DFT results

According to r²SCAN, the B-C pair (B(Si)–C(i)) in diamond cubic silicon (Fd-3m) (charge 0, C2v symmetry, local vibrational mode: the highest of 4, mainly a stretch of C-B) has a mode kinetic energy fraction on the defect B of 0.50, a mode kinetic energy fraction on the defect C of 0.50 and an angle between ⟨100⟩ and the displacement of the defect B atom of 1 °.

At the r²SCAN level, the C-K pair (C(O)–K(i)) in alpha-quartz silica (charge 0, C1 symmetry, local vibrational mode: the highest of 2, in a phonon gap) shows a mode kinetic energy fraction on the defect C of 0.75, a fractional contribution to the mode kinetic energy from a Si neighbour 1.82 Å away from the C of the defect of 0.10, a fractional contribution to the mode kinetic energy from a Si neighbour 1.84 Å away from the C of the defect of 0.07 and an angle of the mode eigenvector to the crystallographic c axis at the defect's carbon atom of 55 °.